Calculated properties

1. Sb₂OF₈ (P2/c): r2SCAN+rVV10 bulk modulus B_0 19 GPa
2. CaRuB (P4/nmm): r2SCAN+rVV10 atomic volume 21 Å3/atom
3. Lu₅Pd₄Si₆ (C2/m), (001) slab, slab: large: RPBE C adsorption energy (RPBE) 2.57 eV
4. RbCuZrTe₃ (P2₁/m), (10-1) slab: r2SCAN+rVV10 ionization potential 1.6 eV
5. Mn₁₅Ni₁₆Zn (Fm-3m), (311) slab: r2SCAN surface energy per unit area 2.3 J m-2
6. CaNi₄O₈ (R-3m): r2SCAN+U+rVV10 bulk modulus B_0 110 GPa
7. Sr₂OsH₆ (Fm-3m): r2SCAN density 5.58 g/cm³, energy relative to the most stable decomposition products -191 meV/atom, cohesive energy E_c 3.55 eV atom⁻¹
8. In₈As₇P (F-43m), Beᵢ defect: r2SCAN+rVV10 lattice volume expansion due to a single beryllium interstitial 18.6 Å^3, difference in total cell magnetic moment (with minus without one interstitial Be atom) 0.00 μB
9. BaSr₂O₃ (Immm): r2SCAN+rVV10 atomic volume 18 Å3/atom
10. BiThTe (P4/nmm): r2SCAN+rVV10 density 10.13 g/cm³, energy relative to the most stable decomposition products -32 meV/atom, cohesive energy E_c 4.89 eV atom⁻¹, density of states at the Fermi level 0.48 per eV per atom
11. Pb2TmSbO6 (R-3): HSE06 (remark: 4f levels left out) calculated bandgap energy 4.0 eV
12. GeAs₄Te₈ (F-43m): r2SCAN+rVV10 atomic volume 31 Å3/atom